1. an isolated pair of neutral B and Se atoms, lowest electronic state found, relative to the separate atoms: scalar-relativistic CCSD(T) (remark: not checked against measurements) interatomic potential at 0.35 Å 1018.3 eV, interatomic potential at 0.4 Å 727.5 eV, interatomic potential at 0.45 Å 522.4 eV, interatomic potential at 0.5 Å 381.2 eV, interatomic potential at 0.6 Å 215.2 eV, interatomic potential at 0.7 Å 130.2 eV
2. the gas-phase reaction SnEt4 + HF → SnEt3F + C2H6: ωB97M(2)//PBE0-D3(BJ) (remark: not checked against measurements) reaction enthalpy at 298 K -103.6 kJ/mol
3. amorphous HfO2 between TiN(001) electrodes, O atom (bonded to 4 Hf at 2.04 to 2.83 Å; 2.6 Å from the defect's centre; 4.5 Å into the amorphous HfO2 from the electrode's outer plane) at an O vacancy (4.3 Å into the amorphous HfO2 from the electrode's outer plane) in a stack: r2SCAN (remark: one small model of the interface; the stack has a lower, rebuilt form) ground-state Bader charge of O -1.36 e, change in the atom's electron count on creating its core hole, for bands within about 1 eV of the Fermi level 0.00
4. gaseous SnMe3(OSiH3)⁻, doublet, anion of: trimethyl(siloxo)tin: ωB97X-D3(BJ) (remark: the ion is at best metastable) largest C–Sn–O bond angle 166 °
5. low-density amorphous InGaZnO4 (4.75 g/cm³), Ga atom (neighbours O at 1.84, 1.88 and 1.92 Å; H at 1.53 Å; nearest metal In at 2.99 Å; 1.53 Å from the defect) at an O vacancy holding one H (charge -1; as H on metal; the missing O was bonded to 1 In, 1 Ga and 1 Zn; nearest metals In at 2.0 Å, Zn at 2.0 Å, Ga at 2.0 Å, Ga at 3.0 Å and Zn at 3.7 Å): r2SCAN (remark: not checked against measurements; a learned potential made the glass; it may ionize in a larger cell; metals trap two of the electrons, and in HSE06 such forms are almost never as stable as charge +1; without the cell's charged background, about 0.2 eV higher per unit of positive charge; with the core hole its sign may differ) initial-state Ga 1s core-level binding energy shift relative to the Ga average in the defect-free film -0.10 eV, initial-state Ga 1s core-level shift (CLS) from the same atom's binding energy in the pristine structure -0.20 eV
6. Ge–H oxidation reaction of Ge(GeH3)F2-H (a model cluster for germanium) with the HO2⁻ ion in aqueous solution, 3 further explicit waters, etchant at 1 mol/L, multistep oxidation: r2SCAN-D4/SMD//B3LYP-D4 (remark: this method missed its lab check; ωB97M-V's barriers for Ge and SiGe are far above those from measured etch rates) Gibbs energy of activation at 25 °C taken as the largest increase from the reactants or any preceding minimum on or off the reaction path 73.4 kJ/mol, log10 of the reaction rate per bond in 1/s from the Eyring equation at 25 °C with 1 M etchant -0.1
7. dissociation of BOC(CH3)(CHC(CH3)(O))* into acac* and B* on Ni(111), acac: acetylacetonate: optB88-vdW//rev-vdW-DF2 (remark: the same calculation in rev-vdW-DF2 missed its lab check) barrier height from the adsorbed reactant to the transition state 1.75 eV
8. hexafluorobutadiene adsorbed on fluorinated β-Ga2O3(010), with 2.9 terminal F and 8.7 bridging F per nm², coverage 0.73 per nm², intact: r2SCAN+rVV10 (remark: the surface is metastable, as it has a lower form) shortest F-Ga bond length between adsorbate and surface 2.21 Å, largest Δr(C–F) upon adsorption 0.057 Å, largest adsorption-induced change in C-C bond length -0.015 Å
9. Ga2Br6 as a crystalline solid, molecular crystal, space group P21/c, 2 formula units per primitive cell: rev-vdW-DF2 mass per unit volume 3.990 g/cm3, length of the crystallographic unique axis 5.556 Å, lowest Γ-point optical phonon wavenumber 24 1/cm
10. N/NiAl(110) with 4.3 N atoms nm⁻² adsorbed on the originally clean surface, removal of one surface atom as Ni(g), 0.92 nm² cell: r2SCAN+rVV10 (remark: not checked against measurements; a rebuilt layer, which a real surface needn't reach; an upper bound) lowest-energy removal cost among the sites examined, any ligands taken off the surface 5.39 eV
11. the reaction Ru(acac)2(CO)2* + H* → Ru(acac)(CO)2* + Hacac* on Ru(0001) precovered with 5.0 H per nm², 1.59 nm² cell, Hacac: acetylacetone (enol), acac: acetylacetonate: harmonic transition-state theory on RPBE//rev-vdW-DF2 (remark: the search may have missed a lower arrangement of the layer; only an estimate, as no saddle converged; may be too fast, as any rise to the separated fragments isn't counted) log10 of the forward rate constant in site⁻¹ s⁻¹ at 200 °C and unit coverages 0.9, log10 of the forward rate constant in site⁻¹ s⁻¹ at 300 °C and unit coverages 3.2, log10 of the forward rate constant in site⁻¹ s⁻¹ at 400 °C and unit coverages 4.8
12. zinc blende SiGe in No. 216, rhodium substitutional on silicon (RhSi), an ordered alloy, net spin 0 μB at charge +1 and 1 μB at charge 0: r2SCAN (remark: the same atoms are lower as another defect) configuration coordinate displacement ΔQ for the +1/0 transition 2.43 amu^½ Å, peak atomic displacement for the +1/0 charge-state pair 0.11 Å
13. gaseous CoCl2(tmeda), name: dichloro(tetramethylethylenediamine)cobalt: binary-encounter-Bethe (BEB) theory on Hartree-Fock orbitals with an ωB97M-V threshold (remark: not checked against measurements; Hartree-Fock's electronic state may differ from DFT's) total electron impact ionisation cross-section at 10 eV 0.139 Å², total electron impact ionisation cross-section at 12 eV 0.961 Å², total electron impact ionisation cross-section at 15 eV 3.42 Å², total electron impact ionisation cross-section at 20 eV 8.95 Å², total electron impact ionisation cross-section at 30 eV 17.7 Å², total electron impact ionisation cross-section at 50 eV 25.6 Å²
14. gas-phase reaction ZnEt2(NH2Me) → ZnEt2 + MeNH2: CCSD(T)//PBE0-D3(BJ) (remark: not checked against measurements) ΔH_diss(298 K) of the bond 44.8 kJ/mol
15. pristine RuAl(110), surface Ru atom (bonded to H, 6 Al and 4 Ru, and to C of the adsorbate; level with the adsorbate-free surface's top heavy atom; one of 4 alike) beside intact adsorbed Ta(NMe2)5, coverage 1.00 per nm²: PBEsol ΔSCF on r2SCAN+rVV10 geometries (remark: its lab check passed, but had no case like this; its calibration, in a metal, may not carry over; at best metastable, as a reacted form is lower) Ru 3d5/2 core-level binding energy relative to EF (calibrated against one experimental peak) 278.66 eV
16. am-SiO2 with a surface OH concentration of 4.1 per nm², C atom (in a molecule with no bond to the surface; bonded to H, N and C; one of 2 alike) of intact adsorbed pyridine, coverage 0.69 per nm²: PBEsol ΔSCF on r2SCAN+rVV10 geometries (remark: not checked against measurements; one small patch, and a learned potential made the glass; the surface is metastable, as it has a lower form) core-level C 1s binding-energy shift (relative to C bonded to H, N and C in gaseous pyridine) -0.10 eV